Computed values

When an In atom (bonded to 6 O; 4.00 Å from the defect) at an O vacancy holding one H (charge -1; as H on metal; the missing O was bonded to 1 In and 2 Zn; nearest metals Zn at 1.7 Å, Zn at 1.9 Å, In at 2.1 Å, Zn at 3.3 Å and Zn at 3.5 Å) in a-InZnO (In:Zn = 1:1) is calculated with HSE06 on r²SCAN geometries (remark: such values missed their lab check, which had only other elements; a learned potential made the glass; it may ionize in a larger cell; metals trap two of the electrons, and in HSE06 such forms are almost never as stable as charge +1; the sign means little, as η is near 1), the C_Q(¹¹⁵In) is -166 MHz.

We ran harmonic transition-state theory on r²SCAN+rVV10//rev-vdW-DF2 on the reaction AlCl3* → AlCl2* + Cl* on Al-terminated γ-TiAl(110) precovered with 8.8 Cl per nm² (1.37 nm² cell) (remark: the same calculation in rev-vdW-DF2 missed its lab check on clean surfaces' barriers; the surface itself rearranges; the layer rearranges into a higher form than its reference, and a lower one may exist; an adsorbed state may be short-lived; the layer has a lower arrangement that the search missed; the search may have missed a lower arrangement of the layer; may include a further rebuilding of the surface; the layer is metastable; only an estimate, as no saddle converged; the slab's lower magnetic state isn't used; may be too fast, as any rise to the separated fragments isn't counted) and found that its log10 k_fwd (s⁻¹) at 200 °C is -0.5, its log10 k_fwd (s⁻¹) at 300 °C is 1.8 and its log10 k_fwd (s⁻¹) at 400 °C is 3.5.

We ran PBEsol on HSE06 geometries on the Sc–In complex (Sc_Hf–In_Hf) in monoclinic HfO2 (charge -1, spin 1/2, about C1 symmetry, nucleus: Hf with 7 O at 2.05 to 2.25 Å, 2.1 Å from the atom with the most spin) (remark: a lower, rearranged state exists) and found that its Voronoi spin population of the atom is -0.007 electrons.

We ran r²SCAN+rVV10 on an O atom (in HO2Ru; bonded to Ru) of reacted RuO4 (split into HORu (with H from the slab, on C) and 3 × O (on Si)) on CH3–Si(111) with 100% coverage of the atop sites (coverage 0.87 per nm²) (remark: other products may be lower) and found that its O-Ru bond distance is 1.67 angstrom and its vertical position with respect to the top non-H surface atom prior to adsorption is 1.8 angstrom.

When an O atom (bonded to 4 In at 2.08 to 2.50 Å) in a-InZnO (In:Zn = 5:1) (defect-free, quenched sample 6) is calculated with LAK on r²SCAN geometries (remark: such values missed their lab check; a learned potential made the glass), the ¹⁷O NMR quadrupolar coupling parameter C_Q is 3.18 MHz.

When Mn on Ga's site next to interstitial H in wurtzite GaN (space group P63mc) (in its lowest form at each charge) is calculated with DFT-HSE06 (remark: not checked against measurements), the relaxation volume ΔV_rel of the 0 charge state is 9.2 Å^3, the slope of the defect formation energy versus biaxial strain in the (001) plane (tensile positive) for charge state 0 is -171 meV/% and the slope of defect formation energy vs. axial tensile strain, uniaxial stress in the [100] direction, q = 0 is -58 meV/%.

We ran HSE06 on r²SCAN geometries on an O atom (bonded to 1 In, 1 Ga and 1 Zn; 3.73 Å from the defect) at an O vacancy holding one H (charge -1; as H on metal; the missing O was bonded to 2 In, 1 Ga and 1 Zn; nearest metals In at 1.7 Å, Zn at 2.2 Å, Ga at 2.3 Å, In at 3.1 Å and Ga at 3.4 Å) in amorphous InGaZnO_x (In/Ga/Zn molar ratio 2/3/1) (remark: such values missed their lab check; a learned potential made the glass; it may ionize in a larger cell; metals trap two of the electrons, and in HSE06 such forms are almost never as stable as charge +1) and found that its ¹⁷O NMR quadrupolar coupling parameter C_Q is 3.32 MHz.

When the reaction SiHCl3* → SiHCl2* + Cl* on Rh(100) is calculated with harmonic transition-state theory on r²SCAN+rVV10//rev-vdW-DF2 (remark: the same calculation in rev-vdW-DF2 missed its lab check on barriers; it probably has a faster way to split; further bonds break past the saddle), the log10 k_fwd (s⁻¹) at 200 °C is 11.4, the log10 k_fwd (s⁻¹) at 300 °C is 11.6, the log10 k_fwd (s⁻¹) at 400 °C is 11.7, the log10 of the reverse rate coefficient in s⁻¹ per surface site at 300 °C, for unit coverages of the reacting species is -8.8 and the log10 of the reactive sticking probability at 300 °C is 0.0.

We ran r²SCAN-D4/SMD//B3LYP-D4 with no outer waters on the aqueous conversion of [Ce(C5HF6O2)(H2O)6]²⁺ (square antiprismatic, doublet, ligand bound by 2 carbonyl O) to [Ce(C5HF6O2)(H2O)7]²⁺ (capped square antiprismatic, doublet, ligand bound by 2 carbonyl O) (balanced by liquid water; ligand, in any protonation state: hexafluoroacetylacetonate) (remark: not checked against measurements; Ce's f orbital was held fixed, which can move it by several kJ/mol) and found that its standard free energy change ΔG° at 25 °C is 0.3 kJ/mol.

We ran rev-vdW-DF2//r²SCAN+rVV10 on the etch step *OH + *OH → *O + H2O(g) (H2O forming from OH and a neighbouring OH; once the site has reacted with 2 HF) on pristine bixbyite In2O3(111) (1.78 nm² cell) (remark: not checked against measurements; the initial surface may have a lower form; the product is barely a minimum) and found that its energy barrier for the back reaction from the adsorbed product complex is 0.03 eV.

We ran DFT-HSE06 on Al at the Si site near the Si3N4-on-Al0.25Ga0.75N polar-face interfaces (2.6 Å into the amorphous Si3N4 from interface 1, the metal face, (0001), of Al0.25Ga0.75N against Si3N4, at a site bonded to 4 N, Fermi level at the VBM of Al0.25Ga0.75N, against fcc Al and Si) (remark: one site in one model; the defect moves or rebonds away from this site; a hybrid's energy for a metal is a doubtful reference; not checked against measurements) and found that its E_form(q = 0) is 1.74 eV and its E_form(q = -1) is 2.69 eV.

We ran LC-ωPBE-D3(BJ)/SMD//B3LYP-D4 with no outer waters on the aqueous conversion of [Ge(C4H4O5)(OH)3]⁻ (trigonal bipyramidal, singlet, ligand bound by 1 alcohol O and 1 carboxyl O, protonated at carboxyl O) to [Ge(C4H3O5)(OH)2(H2O)]⁻ (octahedral, singlet, ligand bound by 1 alcohol O and 2 carboxyl O) (balanced by liquid water; ligand, in any protonation state: L-malate) (remark: not checked against measurements) and found that its standard free energy change ΔG° at 25 °C is 14.5 kJ/mol.

We ran rev-vdW-DF2 on IrCl3* → IrCl2* + Cl* on Si-terminated IrSi(011) (b < a < c) with 8.3 I nm⁻² preadsorbed (1.57 nm² cell) (remark: this method missed its lab check on clean surfaces' barriers; the layer rearranges into a higher form than its reference, and a lower one may exist; any barrier to entering the layer is left out; only an estimate, as no saddle converged) and found that its energy of the activated complex relative to the reactant in the gas phase is -2.43 eV.

When interstitial H in amorphous In-Ga oxide (In:Ga = 1:1) (180-atom sample no. 2) is calculated with HSE06 + transition-state theory with r²SCAN prefactors (remark: a learned potential made the glass; the activation energy is too high, to judge by measurements), the log D_0 (base 10, D_0 in cm²/s) from the Arrhenius relation D = D_0 exp(-E_a/kT), q = +1, 100 to 400 °C is -1.3.

When a surface O atom (bonded to 3 La, and to Si of the adsorbate; 0.5 Å above the adsorbate-free surface's top heavy atom) beside reacted SiH2Cl2 (split into ClH2Si (on La and O) and Cl (on La)) on clean hexagonal La2O3(0001) (coverage 0.83 per nm²) is calculated with r²SCAN+rVV10 (remark: other products may be lower), the d_min(O–La) is 2.55 angstrom, the O-La bond length (max) is 2.63 angstrom and the oxygen–silicon bond distance to the adsorbate is 1.63 angstrom.

When an ordered monolayer of the phosphonic acid C2H7O3P (R-PO(OH)2 → RPO3H* + ½ H2, R = ethyl) on clean Pt(111) single-crystal surface (3.75 molecules per nm², 1 per cell) is calculated with r²SCAN+rVV10 on rev-vdW-DF2 geometries (remark: not checked against measurements), the reaction energy per molecule relative to the uncoated surface and gas-phase molecules (negative = favorable) is -1.17 eV and the work function of the bare surface is 5.85 eV.